Computed values

Calculations on tetragonal intermetallic Cr2Rh3 [I4/mmm, tetragonal] with r2SCAN-L yield a density of states within about 0.2 eV of the Fermi energy of 0.995 states/eV per atom.